Computed values

formula  theory  remark  one-step activation enthalpy at 298 K relative to the separated reactants [kJ mol⁻¹]
gas-phase reaction Si(OMe)4 + H2O → Si(OH)(OMe)3 + MeOH  ωB97M(2)//PBE0-D3(BJ)  not checked against measurements; the barrier from the reactants' complex may be much higher  90.7